Calculated properties

crystal	system	functional	shortest C–Si interatomic distance involving the solute [Å]	shortest C–W interatomic distance involving the solute [Å]	Q_Bader(C solute) [e]	Voronoi cell volume of the C solute [Å^3]
interstitial C at the (103)[010] symmetric tilt grain boundary in C11b WSi2	most stable site, one solute atom per 1.00 nm²	r2SCAN	1.88	2.20	-2.63	8.8